DFT results

clean Ru(0001), reaction [C4H9S]* + TiCl4 → Cl* + [C4H9S]TiCl3 at a full inhibitor layer of butanethiol (bound by BuSH → C4H9S* + ½ H2; 5.7 per nm²), less one molecule per cell,, 10 Pa gas pressure, 1.57 nm² cell by transition-state theory on r²SCAN+rVV10 (remark: not checked against measurements; each molecule is taken to wait as the bound ion; from a constrained structure, not a true saddle; the adsorbed precursor is ionized, so this holds only at about one per cell; the products lie above the transition state; the top may be a constrained point on the way into the layer; with estimated vibrations) => log10 of the frequency factor for reaction of the adsorbed molecule in s⁻¹ at 250 °C 12.1, log10 of the rate constant from the adsorbed state in s⁻¹ at 250 °C 4.5